Calculations on the point defect Mo_W (next to 5 S and 1 Te) in W3S4Te2 in Cm, monoclinic (1 in 9) with DFT-LDA (remark: doubtful: it includes the strain energy of another functional's geometry) yield an energy of substitution of -0.32 eV.